r²SCAN gives Lu3GaO6 [Cmc21, #36] an electronic permittivity by r2SCAN of 3.95.